Calculations on InHfPd$_{2}$ (Fm$\bar{3}$m) with revPBE+D3 yield a cell parameter a of 6.496 Å. In the lab, it shows a = 6.53 Å (L2_1 Heusler, polycrystal, powder XRD).
Calculations on C14 ZrAl2 (P63/mmc) with r²SCAN yield a cell parameter a of 5.283 Å and a c of 8.728 Å. Experimentally, ZrAl2 (P63/mmc) has a = 5.282, c = 8.748 Å (Zn2Mg type).